Within r2SCAN, TiTaGe (space group I4/mmm, No. 139) is found to have an electronic DOS in a window of about ±0.2 eV centered on the Fermi energy of 0.498 states/eV per atom. Fe4Ag5 (space group I4/mmm, No. 139) (on the lattice of Fe4Pt5) was studied in PBEsol, where its electronic DOS in a window of about ±0.2 eV centered on the Fermi energy equals 0.549 states/eV per atom, its spin polarisation near the Fermi level equals -37.00 % and its largest on-site spin moment equals 2.462 μB.